Simulation summary

With SOGGA, we obtain for VPt3S8 (space group P-3m1, #164) a near-Fermi-level density of states (DOS, window half-width ≈ 0.4 eV) of 0.280 states/eV per atom, a spin polarisation of the electronic states near the Fermi level of 61.57 % and a largest local spin magnetic moment μ_spin of 1.206 μB. With GGA-PBEsol, we obtain for the neutral Sr self-interstitial (Sr_i) in SrInBi2 (space group P4/mmm, #123) (32-atom simulation cell) a near-Fermi-level density of states (DOS, window half-width ≈ 0.4 eV) of 0.454 states/eV per atom. Calculations on Ta substituting for W in WMoNi2 (space group P4/mmm) (1 in 8) with GGA-PBEsol yield a near-Fermi-level density of states (DOS, window half-width ≈ 0.4 eV) of 0.933 states/eV per atom. With r²SCAN, we obtain for Hf substituting for Ti (next to 1 Ru) in Ti4TaRu (space group C2/m) (1 in 24) a near-Fermi-level density of states (DOS, window half-width ≈ 0.4 eV) of 1.067 states/eV per atom. Calculations on Sn replacing Sb (Sn_Sb) in HfTiSb (space group P4/nmm, #129) (1 in every 8 substituted) with GGA-PBEsol yield a near-Fermi-level density of states (DOS, window half-width ≈ 0.4 eV) of 0.646 states/eV per atom. With GGA-PBEsol, we obtain for Cu substituting for Pd (next to 3 Co and 9 Pd) in Co2PdNi (space group P3m1) (25% Cu) (remark: doubtful: the average over energy may be far from the value at the Fermi level itself, and can even change the other way) a near-Fermi-level density of states (DOS, window half-width ≈ 0.4 eV) of 1.055 states/eV per atom. With r2SCAN+D3(BJ), we obtain for Br replacing Te (Br_Te) (6-fold site) in Nb3Te4 (space group P6_3/m, #176) (1 in every 16 substituted) a near-Fermi-level density of states (DOS, window half-width ≈ 0.4 eV) of 0.375 states/eV per atom. Calculations on the neutral O interstitial (O_i) in TiW2MoAl12 (space group Pmm2, #25) (32-atom simulation cell) with r²SCAN yield a near-Fermi-level density of states (DOS, window half-width ≈ 0.4 eV) of 0.298 states/eV per atom.